We ran RPBE//rev-vdW-DF2 on Ru(cymene)(tmm) adsorbed on Ru(0001) precovered with 7.5 NH per nm² (1.59 nm² cell, cymene: p-cymene, tmm: trimethylenemethane) (remark: the same calculation in rev-vdW-DF2 missed its lab check on clean surfaces; the layer has a lower arrangement that the search missed; it binds differently on the clean surface) and found that its ΔE$_{ads}$ relative to the clean surface (positive = weaker adsorption) is -0.60 eV.